## hcp Ir (P63/mmc), (10-10) surface, 11.8 Å film
MEAM (force field) results
surface energy: 2.86 J/m^2

## NbMoSe4 (P-6m2), Cl on the Se site (next to 3 Nb), 1 of 16 replaced
rev-vdW-DF2 results
density of states within about 0.4 eV of the Fermi energy: 0.296 states/eV per atom